## surface formed by adsorbing HCl on bare Cu2O(111) at an areal density of 7.3 nm⁻², surface area of 1.24 nm² per cell
r2SCAN+rVV10 results
remark: a rebuilt layer, which a real surface needn't reach; from a provisional projection
mean ICOHP of the intact back bonds to Cu before the modification (lifted surface Cu bonded to 3 Cl of the added atoms): -0.74 eV
mean ICOHP of the intact back bonds to Cu after the modification (lifted surface Cu bonded to 3 Cl of the added atoms): -0.43 eV